Calculated properties

GGA-PBEsol predicts that TaV2Mo3 (No. 139) (on the lattice of TaNb2Mo3) has a D(E) averaged from about 0.4 eV below to about 0.4 eV above EF of 0.967 states/eV per atom. r²SCAN gives Ce2CoIr3B4C2 (C222) (remark: doubtful: the average over energy may be far from the value at the Fermi level itself, and can even change the other way) a D(E) averaged from about 0.4 eV below to about 0.4 eV above EF of 0.880 states/eV per atom. MACE-MPA-0 (machine-learned potential) gives BeCdGe2As4 (No. 82) a softest optical mode frequency at q = 0 (negative if unstable) of 63.57 1/cm. PBEsol+SOC predicts that CdZnTe2 (Amm2) has a D(E) averaged from about 0.2 eV below to about 0.2 eV above EF of 0.316 states/eV per atom and a ⟨vF⟩ of 5.103 10⁵ m/s. GGA-PBEsol predicts that FeAuBi4 (No. 10) has a formation energy from the elements of 0.11 eV atom⁻¹. r²SCAN gives Ag2AlGaSe4 (No. 82) (-0.8% biaxial strain in the (001) plane) a lattice parameter a of 5.957 Å, a c lattice constant of 11.09 Å, a mass density of 5.302 g/cm3, an average nearest-neighbour interatomic distance of 2.461 Å, a shortest Ga–neighbor distance in the first coordination shell of 2.419 Å and a longest Ga bond length in the first coordination shell of 2.419 Å. HSE predicts that MoPdTe4 (P21/c) has a D(E) averaged from about 0.4 eV below to about 0.4 eV above EF of 0.451 states/eV per atom. PET-OMat-S (machine-learned potential) predicts that RbNa2P (No. 59) has a bulk modulus B of 15 GPa. PET-MAD-S 1.6 (machine-learned potential) gives Zn4SSeTe2 (I-42m) a formation energy from the elements of -0.73 eV atom⁻¹. GGA-PBEsol predicts that Pb3Cd2S3Te2 (No. 160) (-1.5% uniaxial strain along [1-100]) has a reciprocal of the direction-averaged inverse hole effective mass of 0.420 m0, an elastic strain energy of 0.992 meV per atom and an axial stress under uniaxial loading (tensile positive) of -0.775 GPa. LDA gives Y2P (No. 129) a D(E) averaged from about 0.2 eV below to about 0.2 eV above EF of 0.734 states/eV per atom. GGA-PBEsol gives In2PAs (No. 115) an atomic volume of 26.8 Å³ per atom.